Crystal & Symmetry & Case & Method & Remark & Result \\
\hline
borophosphosilicate glass with a 3:2:14 molar ratio of boron to phosphorus to silicon (model composition Si$_{28}$B$_6$P$_4$O$_{75}$) & - & reaction B-O + H2S → B-SH + H-O of one molecule with one B-O bond, at the bond giving the lowest saddle point located & PBE0-D3(BJ) on r2SCAN+rVV10 geometries & barely checked against measurements; the glass is a bond-switching model; probably about 0.2 eV too low, to judge by coupled cluster on molecules; the attacked bond doesn't fully break; a higher saddle may lie on the way & activation barrier (from the molecule's lowest state beside the bond) 1.51 eV \\
Ti in place of one Mo atom 4.6 Å below the Mo/Si-terminated tetragonal MoSi2(110) surface & - & - & RPBE on rescaled rev-vdW-DF2 geometries & the same calculation in rev-vdW-DF2 missed its lab check on pure metals & substitution energy (Ti taken from solid Ti, Mo returned to solid Mo) 0.37 eV \\
the gas-phase protolysis Ti(NH2)3Br + NH3 → Ti(NH2)4 + HBr & - & - & collision-limit rate theory on r2SCAN-D4//ωB97X-D3(BJ) & the same calculation in ωB97M-V missed its lab check on rates; no saddle was found, and the real rate may be far lower & log10 of an upper bound on the rate constant in cm³ molecule⁻¹ s⁻¹ (100 °C, high-pressure limit) -24.4; log10 of an upper bound on the rate constant in cm³ molecule⁻¹ s⁻¹ (200 °C, high-pressure limit) -21.1; log10 of an upper bound on the rate constant in cm³ molecule⁻¹ s⁻¹ (300 °C, high-pressure limit) -18.9; log10 of an upper bound on the rate constant in cm³ molecule⁻¹ s⁻¹ (400 °C, high-pressure limit) -17.3 \\
Al$_{0.25}$Ga$_{0.75}$N grown pseudomorphically on GaN(0001) & - & Ga atom (bonded to 1 H at 1.67 Å and 3 N at 1.92 to 1.93 Å; bonded to the added H; 0.9 Å into the GaN from the interface at the Ga face (0001) of GaN) at an N vacancy with added H (charge 0; 0.9 Å into the GaN from the interface at the Ga face (0001) of GaN) in a stack & r2SCAN ΔSCF on HSE06 geometries & atoms' shifts narrowly missed their lab check; one small model of the interface; the alloy is an ordered stand-in & core-level Ga 2p binding-energy shift (relative to the same atom without the defect) 0.29 eV \\
MoF$_6$ adsorbed on Mo(321) already carrying 10.8 NH adsorbates per square nanometre & - & slab area 1.11 × 10⁻¹⁴ cm² per cell & rev-vdW-DF2 & - & net Bader charge on the adsorbate -1.23 e; work function change on adsorption 2.48 eV; highest harmonic wavenumber of the adsorbate 654 cm-1 \\
cubic BN (F-43m) with O on 1.56% of the N sites (1.3×10²¹ cm⁻³) & - & periodic array of neutral dopants, at the undoped r2SCAN lattice, no spin-orbit coupling & LAK on r2SCAN geometries & not checked against measurements & shift of the valence band edge on doping (aligned at the host's cores) -0.053 eV; spectral weight kept by the valence band edge 98 %; share of the valence band edge on O 0.6 %; shift of the conduction band edge on doping (aligned at the host's cores) -0.111 eV; spectral weight kept by the conduction band edge 97 %; share of the conduction band edge on O 2.0 % \\
layered hexagonal (held flat) AlN with Mg on 12.5% of the cation sites and Zr on 12.5% of the cation sites, with the dopants confined to every second basal plane & - & Al$_{36}$Mg$_6$Zr$_6$N$_{48}$ periodic cell, no epitaxial constraint, relaxed lattice & DFT-PBEsol & not checked against measurements & energy relative to the wurtzite phase 116.8 meV per formula unit \\
(0001)-oriented α-Al$_2$O$_3$ with a hydroxylated surface, 15.3 bridge-bonded OH per nm² & - & reaction O-H* + Ga2Cl6 → O-Ga2Cl5* + HCl (first ligand exchange), slab model with a 1.37 nm² lateral cell & ωB97M-V//r2SCAN+rVV10 & r2SCAN+rVV10 missed its lab check on barriers; a barrierless path may exist; a higher saddle may lie on the way; other bonds change too; the path ends above the lowest product, and the step's own rise may be far lower & overall barrier (largest rise from any state to a later one, desorption included) 1.40 eV \\
InGaZnO$_4$ (amorphous) & - & Ga atom (bonded to 4 O; 3.07 Å from the defect) at an O vacancy with one H 2.3 Å away (charge +1; as H on metal; the missing O was bonded to 1 In, 1 Ga and 2 Zn; the metals nearest to the vacant site are Ga at 2.0 Å, Zn at 2.2 Å, Zn at 2.4 Å, In at 3.0 Å and Ga at 3.1 Å) & HSE06 on r2SCAN geometries & such values missed their lab check; a learned potential made the glass & quadrupole coupling C_Q of ⁷¹Ga -15.0 MHz \\
HBr adsorbed on bare Re(0001) & - & coverage 0.95 per nm², reacted: split into Br (on Re) and H (on Re), 1 Br-H bond opened & vdW-DF2 & the same calculation in r2SCAN+rVV10 missed its lab check; other products may be lower & reactive adsorption energy from the gas (negative if exothermic) -2.01 eV \\
zinc-blende GaP & - & Mg–H defect pair (Mg$_{\mathrm{Ga}}$–H$_{\mathrm{i}}$), charge 0, Cs symmetry, local vibrational mode: the 4th highest of 6, mainly a stretch of P-Mg & DFT (r2SCAN) & the cell may be too small & isotope shift of the harmonic wavenumber (²⁶Mg in place of ²⁴Mg at the defect's Mg) -7.6 cm-1 \\
W(110)-(2×1)-O (θ = 1/2, 3-fold hollow sites) & - & Mo atom (in F5Mo; bonded to 5 F, and to O of the surface) of reacted MoF6 (split into F5Mo (on O and W) and F (on W)), coverage 0.88 × 10¹⁴ cm⁻² & r2SCAN ΔSCF on r2SCAN+rVV10 geometries & its lab check passed, but had no case like this; its calibration, in a metal, may not carry over; other products may be lower; less sure for a transition metal in a compound & core-level Mo 3d5/2 binding energy (from the Fermi level, calibrated to one measured line) 230.49 eV \\
zinc-blende Si$_{0.5}$Ge$_{0.5}$ & - & Pd atom occupying a Si lattice site (PdSi), an ordered alloy, charge -1, spin 1/2, about C1 symmetry, nucleus: Ge with 3 Si at 2.38 to 2.41 Å and 1 Pd at 2.42 Å, 2.42 Å from the atom with the most spin & hybrid DFT (HSE06) & not the lowest state that a search found; the ground state is unsure; sensitive to the k-mesh; rough, as it's sensitive to the k-mesh; the isotropic part lacks core polarization & isotropic ⁷³Ge hyperfine coupling a -103 MHz; axial ⁷³Ge hyperfine coupling b (A∥ = a + 2b) -9.86 MHz \\
HfI3 adsorbed on Hf/N-terminated HfN(100) & - & - & RPBE//rev-vdW-DF2 & the same calculation in rev-vdW-DF2 missed its lab check & adsorption energy (negative if bound) -2.88 eV; formation energy (against Hf(s), HI(g) and H2(g)) -5.20 eV \\
(-111)-oriented monoclinic HfO$_2$ after surface hydroxylation (2.3 × 10¹⁴ terminal and 2.3 × 10¹⁴ bridging OH groups/cm²) & - & C atom (bonded to 3 H and C) of intact adsorbed HNEtMe, coverage 0.76 × 10¹⁴ cm⁻² & r2SCAN+rVV10 & - & bond length C-H 1.09 Å; bond length C-C 1.51 Å; height above the adsorbate-free surface's top heavy atom 1.9 Å \\
P_Ta substitutional defect in amorphous Ni$_{50}$Ta$_{50}$ & - & mean value over the sites sampled & PBEsol on r2SCAN geometries & not checked against measurements; a learned potential made the glass; only 1 site gave a value; sites were chosen for an easy hop of the host's atom & binding energy to a neighbouring Ta vacancy (positive if they attract) -0.02 eV \\
Si–N bond cleavage by aqueous OH⁻ in the silicon nitride cluster model Si(OH)$_3$-NH$_2$ & - & associative attack at 1 molar etchant, with 2 more water molecules included explicitly & ωB97M-V/SMD//B3LYP-D4 & this method missed its lab check & Gibbs energy of the third intermediate relative to the separated reactants (adduct, 25 °C) -8.2 kJ/mol; Gibbs energy of the fourth transition state relative to the separated reactants (Si-N breaks, 25 °C) -7.0 kJ/mol; Gibbs energy of the product complex relative to the separated reactants (25 °C) -62.5 kJ/mol \\
reaction AlH(EtCp)* → AlH* + (EtCp)* on Al/Ru-terminated RuAl(110) & - & - & rev-vdW-DF2 & - & Al-C distance in the transition state (breaking bond) 2.71 Å; magnitude of the transition state's imaginary frequency (rigid slab) 227 cm-1; net Bader charge on the adsorbate in the transition state 0.16 e; zero-point correction to the forward barrier -0.02 eV \\
gas-phase dissociative electron attachment e⁻ + GaCl2(hfac) → GaCl(hfac) + Cl⁻ & - & hfac: hexafluoroacetylacetonato & B2GP-PLYP-D3(BJ)//ωB97X-D3(BJ) & not checked against measurements & thermochemical threshold energy at 0 K 0.88 eV \\
Ga$_2$O$_3$ (amorphous) & - & Ga atom (bonded to 5 O; 3.75 Å from the defect) at an O vacancy holding one H (charge -1; as H on metal; the missing O was bonded to 3 Ga; nearest metals Ga at 2.0 Å, Ga at 2.0 Å, Ga at 2.6 Å, Ga at 2.7 Å and Ga at 3.0 Å) & LAK on r2SCAN geometries & such values missed their lab check; a learned potential made the glass; metals trap two of the electrons & quadrupole coupling C_Q of ⁷¹Ga 20.4 MHz \\
the reaction SiH2Cl2* → SiHCl2* + H* on Co/Si-terminated CoSi(100) precovered with 3.4 CO per nm² & - & 1.17 nm² cell & harmonic transition-state theory on rev-vdW-DF2 & this method missed its lab check on clean surfaces' barriers & log10 of the forward rate constant in s⁻¹ (200 °C) 10.5; log10 of the forward rate constant in s⁻¹ (300 °C) 11.0; log10 of the forward rate constant in s⁻¹ (400 °C) 11.3; log10 of the backward rate constant in s⁻¹ (300 °C, per site at unit coverages) 11.3; log10 of the reaction probability per collision from the gas (300 °C, if the layer doesn't block it) 0.0 \\
amorphous In-Zn mixed oxide with a molar In-to-Zn ratio of 2:1 & - & O atom (bonded to 4 Zn; 3.41 Å from the defect) at an O vacancy (charge 0; the missing O was bonded to 1 In and 3 Zn; nearest metals Zn at 1.9 Å, In at 2.2 Å, Zn at 2.3 Å, Zn at 2.3 Å and In at 3.3 Å) & DFT (r2SCAN) & not checked against measurements; a learned potential made the glass; includes a lasting rearrangement of the glass; with the core hole its sign may differ & initial-state O 1s binding-energy shift (relative to its element's mean in the defect-free film) -0.22 eV; initial-state O 1s binding-energy shift (relative to the same atom without the defect) -0.11 eV \\
the gas-phase protolysis Pt(CH3)2(cod) + PH3 → Pt(CH3)(PH2)(cod) + CH4 & - & cod: 1,5-cyclooctadiene & ωB97M-V//ωB97X-D3(BJ) & - & Eckart tunneling factor at the highest transition state (100 °C) 1.7; Eckart tunneling factor at the highest transition state (200 °C) 1.4; Eckart tunneling factor at the highest transition state (300 °C) 1.2; Eckart tunneling factor at the highest transition state (400 °C) 1.2 \\
N$_2$O adsorbed on Ru(0001) with an Cl precoverage of 5.9 nm⁻² & - & slab area 1.02 × 10⁻¹⁴ cm² per cell & r2SCAN+rVV10//rev-vdW-DF2 & the same calculation in rev-vdW-DF2 missed its lab check on clean surfaces & adsorption energy (negative if bound) -0.79 eV \\
water-induced Si–O bond scission in aqueous Si(OH)$_2$F-OSiH$_3$ (a molecular model of SiO$_2$) & - & associative mechanism, in pure water, 2 extra water molecules treated explicitly & PBE0-D3(BJ)/SMD//B3LYP-D4 & this method missed its lab check; in ωB97M-V/SMD it lies below a neighboring minimum, so is no barrier from that side & Gibbs energy of the second transition state relative to the separated reactants (H transfer, 25 °C) 54.3 kJ/mol; Gibbs energy of the third transition state relative to the separated reactants (H transfer, 25 °C) 52.3 kJ/mol \\
W substituting for Al at the Σ5 (310)[001] symmetric tilt grain boundary in θ-CuAl2 & - & one solute atom per 0.91 nm² & RPBE & not checked against measurements & segregation energy from a substitutional site in bulk CuAl2 (negative if bound) (most stable site) -0.50 eV \\
Ni2Al3 & P-3m1 & Ga on Al's site, the lowest of the inequivalent sites, rich limits set by the pure elements or spontaneous vacancies, ignoring other compounds & DFT (r2SCAN) & not checked against measurements & solution energy (Ni-rich, Ga from bulk Ga) -0.77 eV; solution energy (Al-rich, Ga from bulk Ga) 0.30 eV \\
reaction Ni(tmeda)Cl2* → NiCl2* + tmeda* on Ni/Si-terminated NiSi(111) precovered with 2.6 Si per nm² & - & 1.54 nm² cell, tmeda: tetramethylethylenediamine & harmonic transition-state theory on rev-vdW-DF2 & this method missed its lab check on clean surfaces' barriers; an adsorbed state may be short-lived; the saddle has no imaginary mode on a rigid slab; the surface itself rearranges; DFT didn't follow the whole path; may be too fast, as any rise to the separated fragments isn't counted; further bonds break past the saddle & log10 of the forward rate constant in s⁻¹ (200 °C) 6.2; log10 of the forward rate constant in s⁻¹ (300 °C) 7.4; log10 of the forward rate constant in s⁻¹ (400 °C) 8.3 \\
Nb_W substitutional defect in amorphous Ni$_{55}$W$_{45}$ & - & mean value over the sites sampled & RPBE on r2SCAN geometries & not checked against measurements; a learned potential made the glass; only 1 site gave a value; sites were chosen for an easy hop of the host's atom & binding energy to a neighbouring W vacancy (positive if they attract) 0.09 eV; barrier to hop into a neighbouring W vacancy 0.62 eV \\
a 2-atom Fe cluster on Cu(111) & - & lowest form found, unreacted with the surface & RPBE & the same calculation in r2SCAN+rVV10 missed its lab check & binding energy per atom against isolated adatoms (positive if bound) 0.31 eV; energy to detach one atom as an isolated adatom 0.62 eV; energy per atom relative to the bulk metal 1.60 eV; binding energy per atom against free atoms (positive if bound) 2.67 eV \\
amorphous SiO$_2$ with a surface OH density of 4.1 nm⁻² & - & band of the O-H stretch of hydrogen-bonded OH bonded to Si (one mode per cell) at the reacting site after the step O-H* + O-MoOCl3* → (O)2MoOCl2* + HCl (earlier: MoOCl4 binds at O-H and loses Cl as HCl), computational cell 1.5 nm² in area & DFT-PBEsol & one small patch, and a learned potential made the glass; another conformer than in r2SCAN+rVV10; the product may have lower forms & mean length of the stretching bonds 0.993 Å \\
4H-SiC & P6$_3$mc & interstitial As atom (As$_{\mathrm{i}}$), 4H polytype, charge state +5 & PBEsol (partly with r2SCAN force constants) + T-matrix & not checked against measurements; the defect's scattering is probably a little low; a charged defect's resonance can depend on the cell's size; from a small supercell, whose images affect the defect strongly & lowest resonant phonon-scattering frequency (sharp or broad, from the scattering phase shifts) 6.3 THz \\